Within PBEsol, Cd4SnS3Se2 (Imm2) (on the lattice of Pb4SnS3Se2) is found to have a lowest q = 0 optical phonon frequency ν_opt (minus sign if imaginary) of -123.9 1/cm.
FeNiP (P4/nmm) was studied in r2SCAN, where its lowest q = 0 optical phonon frequency ν_opt (minus sign if imaginary) equals 88.36 1/cm.
O2SSc2 (P-3m1) was studied in PBEsol, where its lowest q = 0 optical phonon frequency ν_opt (minus sign if imaginary) equals 194.3 1/cm.
Within HSE06, CaNi2Zn2 (I4/mmm) is found to have a lowest q = 0 optical phonon frequency ν_opt (minus sign if imaginary) of 104.2 1/cm.
Within PBEsol, MoReV2 (F-43m) is found to have a lowest q = 0 optical phonon frequency ν_opt (minus sign if imaginary) of 211.0 1/cm.
Within HSE06, Pd3W (P63/mmc) is found to have a lowest q = 0 optical phonon frequency ν_opt (minus sign if imaginary) of 94.38 1/cm.
M-O4TaY (+2% [100] uniaxial strain) was studied in HSE06, where its lowest q = 0 optical phonon frequency ν_opt (minus sign if imaginary) equals 106.0 1/cm.
VZrTa2Ge2 (I4mm) was studied in PET-MAD-S 1.6 (machine-learned potential), where its lowest q = 0 optical phonon frequency ν_opt (minus sign if imaginary) equals 101.9 1/cm.
Within PBEsol, CuGa2Ru (P4/mmm) is found to have a lowest q = 0 optical phonon frequency ν_opt (minus sign if imaginary) of 69.87 1/cm.
Within HSE06, AgAlF6K (C2) is found to have a lowest q = 0 optical phonon frequency ν_opt (minus sign if imaginary) of -33.40 1/cm.
Within GAM, tetragonal AgInSe2 (-4.5% [110] uniaxial strain) is found to have a lowest q = 0 optical phonon frequency ν_opt (minus sign if imaginary) of 29.71 1/cm.
AgFeSe2 (I-42d) (in the AgFeS2 lattice) was studied in HISS, where its lowest q = 0 optical phonon frequency ν_opt (minus sign if imaginary) equals -34.64 1/cm.
Within LDA, Sc2O3 (P63/mmc) is found to have a lowest q = 0 optical phonon frequency ν_opt (minus sign if imaginary) of 71.84 1/cm.
Within HSE06, Pb2SeTe (P4/nmm) (under biaxial strain of +0.8% in the (001) plane) is found to have a lowest q = 0 optical phonon frequency ν_opt (minus sign if imaginary) of -50.54 1/cm.
cubic Al3Ti (+0.5% [110] uniaxial strain) was studied in PBEsol, where its lowest q = 0 optical phonon frequency ν_opt (minus sign if imaginary) equals 259.9 1/cm.
NiV2 (Fmmm) (under biaxial strain of +2% in the (010) plane) was studied in PBEsol, where its lowest q = 0 optical phonon frequency ν_opt (minus sign if imaginary) equals 143.3 1/cm.
Within PET-OMAD-S (machine-learned potential), Sc2Se4Sr (Fd-3m) is found to have a lowest q = 0 optical phonon frequency ν_opt (minus sign if imaginary) of 54.76 1/cm.
O3SiSr (R-3) was studied in PET-OMat-S (machine-learned potential), where its lowest q = 0 optical phonon frequency ν_opt (minus sign if imaginary) equals 139.4 1/cm.
Within PBEsol, C4HfSn2Ti (P3m1) (under biaxial strain of -1% in the (11-20) plane) is found to have a lowest q = 0 optical phonon frequency ν_opt (minus sign if imaginary) of 56.77 1/cm.
Within r2SCAN, AsAu2O8P (C2) is found to have a lowest q = 0 optical phonon frequency ν_opt (minus sign if imaginary) of 90.44 1/cm, an average electronic part of the relative permittivity of 3.933 and a static refractive index n(0) averaged over directions of 1.983.
Within PBEsol, GaAl3N3As (Pm) (-0.8% uniaxial strain along [100]) is found to have a lowest q = 0 optical phonon frequency ν_opt (minus sign if imaginary) of 82.71 1/cm.
Au4BiCa4Sb3 (P-43m) was studied in PBEsol, where its lowest q = 0 optical phonon frequency ν_opt (minus sign if imaginary) equals 55.08 1/cm.
CaCuPtSr (F-43m) was studied in PET-MAD-S 1.6 (machine-learned potential), where its lowest q = 0 optical phonon frequency ν_opt (minus sign if imaginary) equals 62.26 1/cm.
Within MACE-MPA-0 (machine-learned potential), BCuHgSe4Zn (I-4) (in the CuZnHgBS4 lattice) is found to have a lowest q = 0 optical phonon frequency ν_opt (minus sign if imaginary) of -31.67 1/cm.